La3Pt7Pd2 [R-3m, no. 166] by LDA (VWN) -> mean density of states in a window of roughly ±0.4 eV centred on E_F 0.649 states/eV per atom
L12 Pt3Ag, +0.5% uniaxial strain along [110] by r2SCAN -> mean carrier speed at the Fermi energy 4.340 10⁵ m/s, strain energy E_s 0.217 meV atom⁻¹, uniaxial stress (+ tensile, − compressive) 0.843 GPa
SnSTe [Cm] by rVV10 -> mean density of states in a window of roughly ±0.4 eV centred on E_F 0.320 states/eV per atom
Sc4SiGeO10 [I-4m2], +1.5% shear strain between [110] and [001] by LDA -> calculated band-gap energy 2.54 eV
orthorhombic lanthanum orthotantalate, +3% uniaxial strain along [100] by HSE06+BSE (remark: doubtful) -> lowest direct exciton binding energy 0.383 eV, BSE refractive index at 589 nm 2.269
CaFeIrGe2 [I-4m2], +1.5% biaxial strain in the (100) plane, other dimensions held by HISS -> mean density of states in a window of roughly ±0.2 eV centred on E_F 0.276 states/eV per atom, spin polarization near the Fermi level 26.79 %, maximum spin magnetic moment on a single atom 3.291 μ_B
CoCrS2Br2, sheet, +1% uniaxial strain along a shortest lattice vector by LDA -> ionization potential 5.75 eV
SrAgAl3Ga3 [P4mm] by vdW-DF2 (remark: doubtful) -> mean density of states in a window of roughly ±0.2 eV centred on E_F 0.246 states/eV per atom